{"formula": "RhPtZnIn", "sg": "F-43m", "xc": "DFT (r2SCAN)", "interband imaginary permittivity ε″ at 0.5 eV": 29, "interband imaginary permittivity ε″ at 0.75 eV": 23, "interband imaginary permittivity ε″ at 1 eV": 19, "interband imaginary permittivity ε″ at 1.25 eV": 17, "interband imaginary permittivity ε″ at 1.5 eV": 15, "interband imaginary permittivity ε″ at 2 eV": 14}
{"formula": "Al5FrS8", "sg": "C2/m", "xc": "DFT (r2SCAN)", "⟨q_Bader⟩(Fr) [e]": 0.83, "⟨q_Bader⟩(Al) [e]": 2.36, "⟨q_Bader⟩(S) [e]": -1.58}